Computed values

gas-phase dissociative ionization e⁻ + InMe2Cl → InMeCl + CH3⁺ + 2 e⁻; CCSD(T)//ωB97X-D3(BJ) (remark: not checked against measurements); 0 K thermochemical limit for the reaction 12.48 eV
the gas-phase dissociative electron attachment e⁻ + GaMeI2 → GaMeI⁻ + I; PBE0-D3(BJ)//ωB97X-D3(BJ) (remark: not checked against measurements); 0 K thermochemical limit for the reaction 1.10 eV
gas-phase electron-impact dissociative ionization e + Ta(OH)₄ → Ta(OH)₃⁺ + OH + 2e; PBE0-D3(BJ)//ωB97X-D3(BJ) (remark: not checked against measurements); 0 K thermochemical limit for the reaction 10.63 eV
the gas-phase ion-pair formation e⁻ + RhF(NH2) → Rh(NH2)⁺ + F⁻ + e⁻; CCSD(T)//ωB97X-D3(BJ) (remark: not checked against measurements; a ground state's spin is unsure); 0 K thermochemical limit for the reaction 8.45 eV
appearance of I⁺ from gaseous FeI₂(CO)₃ under electron impact (co-products: FeI(CO)₃ + 2 e⁻); r2SCAN-D4//ωB97X-D3(BJ) (remark: not checked against measurements; includes a large, rough spin-orbit shift; a ground state's spin is unsure); 0 K thermochemical limit for the reaction 11.74 eV
the gas-phase dissociative electron attachment e⁻ + Sn(SiCl3)Cl3 → SnCl3 + SiCl3⁻; ωB97M-V//ωB97X-D3(BJ) (remark: not checked against measurements); 0 K thermochemical limit for the reaction -0.39 eV
gas-phase dissociative electron attachment e⁻ + GaMe2(OSiH3) → GaMe(OSiH3) + CH3⁻; ωB97M-V//ωB97X-D3(BJ) (remark: not checked against measurements); 0 K thermochemical limit for the reaction 3.14 eV
the gas-phase dissociative ionization e⁻ + VO(NH2)3 → VO(NH2)2⁺ + NH2 + 2 e⁻; ωB97M-V//ωB97X-D3(BJ) (remark: not checked against measurements); 0 K thermochemical limit for the reaction 10.93 eV
the gas-phase dissociative electron attachment e⁻ + Mo(MeCp)(NO) → Mo(NO) + MeCp⁻; PBE0-D3(BJ)//ωB97X-D3(BJ) (remark: not checked against measurements; a ground state's spin is unsure); 0 K thermochemical limit for the reaction 1.92 eV
gas-phase ion-pair formation e⁻ + Mo(CO)2(CNMe) → Mo(CO)(CNMe)⁻ + CO⁺ + e⁻, CNMe: methyl isocyanide; B2GP-PLYP-D3(BJ)//ωB97X-D3(BJ) (remark: not checked against measurements; spin-contaminated); 0 K thermochemical limit for the reaction 15.70 eV
the gas-phase dissociative ionization e⁻ + IrF(CO)2 → IrF(CO)⁺ + CO + 2 e⁻; B2GP-PLYP-D3(BJ)//ωB97X-D3(BJ) (remark: not checked against measurements; includes a large, rough spin-orbit shift); 0 K thermochemical limit for the reaction 12.61 eV
the gas-phase dissociative ionization e⁻ + HfF4(NCMe) → HfF4 + MeCN⁺ + 2 e⁻, NCMe: acetonitrile; r2SCAN-D4//ωB97X-D3(BJ) (remark: not checked against measurements); 0 K thermochemical limit for the reaction 12.49 eV
electron-attachment-induced fragmentation of vapor-phase PHCl₂ into PHCl⁻ and neutral Cl; CCSD(T)//ωB97X-D3(BJ) (remark: not checked against measurements); 0 K thermochemical limit for the reaction 1.81 eV
the gas-phase dissociative ionization e⁻ + WMe5 → WMe4 + CH3⁺ + 2 e⁻; PBE0-D3(BJ)//ωB97X-D3(BJ) (remark: not checked against measurements); 0 K thermochemical limit for the reaction 11.66 eV
gas-phase electron-impact dissociative ionization e + CuCl(PF₃) → CuCl⁺ + PF₃ + 2e; ωB97M-V//ωB97X-D3(BJ) (remark: not checked against measurements); 0 K thermochemical limit for the reaction 11.50 eV
gas-phase dissociative electron attachment e⁻ + Ga(NEtMe)3 → Ga(NEtMe)2⁻ + NEtMe; ωB97M-V//ωB97X-D3(BJ) (remark: not checked against measurements); 0 K thermochemical limit for the reaction 1.43 eV